Simulation summary

Calculations on a surface Rh atom (bonded to 9 Rh, and to Ga of the adsorbate; level with the adsorbate-free surface's top heavy atom; one of 2 alike) beside reacted GaMe3 (split into CH3Ga (on Rh) and 2 × CH3 (on Rh)) on Rh(111) (clean surface) (adsorbed at an areal density of 1.01/nm²) with r2SCAN ΔSCF on r2SCAN+rVV10 geometries (remark: its lab check passed, but had no case like this; other products may be lower) yield a core-level Rh 3d5/2 binding energy (from the Fermi level, calibrated to one measured line) of 306.81 eV, a core-level Rh 3d5/2 binding-energy shift (relative to the substrate's own line) of -0.41 eV, an initial-state part of the Rh 3d5/2 shift (relative to the substrate's own line) of -0.55 eV and a final-state (screening) part of the Rh 3d5/2 shift (relative to the substrate's own line) of 0.14 eV. With detailed balance with unit sticking on r2SCAN+rVV10//rev-vdW-DF2, we obtain for adsorbed C6H6 on Ru(0001) (remark: the same calculation in rev-vdW-DF2 missed its lab check on binding energies) a log10 of the desorption rate constant in s⁻¹ (200 °C) of -13.7, a log10 of the desorption rate constant in s⁻¹ (300 °C) of -8.5 and a log10 of the desorption rate constant in s⁻¹ (400 °C) of -4.8. With r2SCAN+rVV10 on rescaled PBEsol geometries, we obtain for the step along [0-11] (that of faces tilted towards (100)) on the (211) surface of Mo (Im-3m) (unreconstructed, one layer high, from the vicinal (12 5 5) surface with terraces 15.3 Å wide) (remark: such dipoles came out smaller than the few measured ones) a step dipole moment per period (positive if it lowers the work function) of 0.163 D. With r2SCAN + Landauer transport, we obtain for the (101) symmetric tilt grain boundary about the [010] axis in θ-CuAl2, with Ru replacing Al (solute coverage of 4.34 nm⁻²) (remark: this method missed its lab check on pure metals' clean boundaries; a lower structure of the clean boundary exists; may not be converged) a specific resistance added to the clean boundary's of 0.676 fΩ m², a specific resistance of 1.34 fΩ m², a mean electron reflection probability of 56.8 % and a Landauer conductance per area of 0.4220 ×10¹⁵ S/m². Calculations on titanium-on-silicon-site plus silicon monovacancy pair in Ti5Si3 (P63/mcm, No. 193) with RPBE + transition-state theory with r2SCAN vibrations (remark: the same calculation in r2SCAN missed its lab check on diffusion in compounds; a lower path may exist) yield a log10 of the defect's own diffusion coefficient in cm²/s at 300 °C (in the basal plane) of -28.5. With CCSD(T)//ωB97X-D3(BJ), we obtain for gaseous W(CO)2(PH3) (name: dicarbonyl(phosphine)tungsten) (remark: not checked against measurements) a vertical ionization energy of 7.39 eV, a vertical electron affinity of 1.44 eV, an adiabatic electron affinity of 1.55 eV and an anion vertical detachment energy of 1.56 eV. Calculations on the gas-phase ion-pair formation e⁻ + Ir(CNMe) → Ir⁺ + CNMe⁻ (as loosely held pieces) + e⁻ (CNMe: methyl isocyanide) with ωB97M-V//ωB97X-D3(BJ) (remark: not checked against measurements; a ground state's spin is unsure) yield a thermochemical threshold energy at 0 K of 11.61 eV. With optB88-vdW//rev-vdW-DF2, we obtain for the reaction SiCl* + H* → HCl* + Si* on Si-terminated tetragonal MoSi2(112) precovered with 14.5 O per nm² (1.24 nm² cell) (remark: the same calculation in rev-vdW-DF2 missed its lab check on clean surfaces' barriers; the layer has a lower arrangement that the search missed; the barrier may be too high, as the path starts above the reactants' lowest state; the surface itself rearranges; the layer rearranges into a higher form than its reference, and a lower one may exist; may include a further rebuilding of the surface) an energy of the transition state less that on the clean surface, both relative to the gas of 2.71 eV. Calculations on an O atom (bonded to 2 In and 2 Zn; 3.23 Å from the defect) at interstitial H (charge -1; as a hydroxyl; nearest metals Ga at 2.4 Å, In at 2.5 Å, In at 2.7 Å, In at 2.9 Å and In at 3.1 Å) in amorphous InGaZnO4 with DFT (r2SCAN) (remark: not checked against measurements; a learned potential made the glass; metals trap two of the electrons, and in HSE06 such forms are almost never as stable as charge +1; includes a lasting rearrangement of the glass; without the cell's charged background, about 0.2 eV higher per unit of positive charge; with the core hole its sign may differ) yield an initial-state O 1s binding-energy shift (relative to its element's mean in the defect-free film) of -0.01 eV and an initial-state O 1s binding-energy shift (relative to the same atom without the defect) of -0.09 eV. With r2SCAN+rVV10, we obtain for B-doped wurtzite AlN with B on 4.17% of cation sites ((0001) layer biaxially strained by 0%, one Al46B2N48 quasirandom cell, no configurational averaging) a mean Bader charge of Al of 2.50 e, a mean Bader charge of B of 2.19 e and a mean Bader charge of N of -2.49 e. With PBE0-D3(BJ)//ωB97X-D3(BJ), we obtain for the Si(SiH3)⁻ + F dissociation channel of electron attachment to an isolated Si(SiH3)F molecule (remark: not checked against measurements) a thermochemical threshold energy at 0 K of 3.93 eV. With PBEsol (partly with r2SCAN force constants) + T-matrix and Boltzmann transport, we obtain for the Te(As) defect in zinc-blende InAs (F-43m, No. 216) (charge state +1, free-carrier scattering neglected, defect concentration 1 × 10²⁰ cm⁻³) (remark: the same calculation in r2SCAN missed its lab check on dopants that give free carriers; the host's gap nearly or wholly closes in this functional) a lattice thermal conductivity at 300 K (with only the defect's mass change) of 18.5 W/(m K).